MgZr2 (#166) was studied in r2SCAN, where its bare Drude plasma energy equals 3.46 eV, its lowest bare plasma energy over all polarisations equals 1.63 eV, its energy of the lowest plasmon mode equals 15.07 eV, its −Re(ε)/Im(ε) at a wavelength of 633 nm equals 0.19, its absorptance averaged over the solar spectrum in the opaque limit equals 39 % and its daylight transmission at 10 nm thickness equals 19 %.
La4GeAs2Se (#10) was studied in r2SCAN+rVV10, where its bare Drude plasma energy equals 1.53 eV, its lowest bare plasma energy over all polarisations equals 1.31 eV, its energy of the lowest plasmon mode equals 10.77 eV, its absorptance averaged over the solar spectrum in the opaque limit equals 65 %, its daylight transmission at 10 nm thickness equals 50 % and its spectral extent of optical hyperbolicity equals 0.00 eV.
BaPdCuAl (#160) was studied in r2SCAN, where its bare Drude plasma energy equals 5.16 eV, its lowest bare plasma energy over all polarisations equals 2.30 eV, its energy of the lowest plasmon mode equals 8.78 eV, its −Re(ε)/Im(ε) at a wavelength of 633 nm equals 0.74, its absorptance averaged over the solar spectrum in the opaque limit equals 37 % and its daylight transmission at 10 nm thickness equals 49 %.
Ba3NiC4 (#12) was studied in r2SCAN, where its bare Drude plasma energy equals 2.72 eV, its lowest bare plasma energy over all polarisations equals 2.11 eV, its energy of the lowest plasmon mode equals 10.09 eV, its absorptance averaged over the solar spectrum in the opaque limit equals 63 %, its daylight transmission at 10 nm thickness equals 50 % and its spectral extent of optical hyperbolicity equals 0.00 eV.